First-principles data

Calculations on layered perovskite Sr2TiO4 (+0.5% equibiaxial strain in (110)) with SCAN+rVV10 yield a strain energy Es of 0.457 meV per atom and an average in-plane stress (tensile positive) of 1.388 GPa.
Calculations on ZnCrF6 (R-3, no. 148) with LDA+U (remark: doubtful: it relaxed to a cell whose proportions differ from the given one's by over 8%) yield a largest single-site spin moment (m_max) of 2.055 μB.
With DFT-PBEsol, we obtain for HfWRuC (P-6m2, no. 187) a bulk modulus B0 of 265 GPa.
With DFT (LDA), we obtain for ordered Sc0.875Al0.125N (I4/mmm, no. 139) (remark: doubtful: it includes the strain energy of another functional's geometry) a formation energy per atom of -2.25 eV/atom.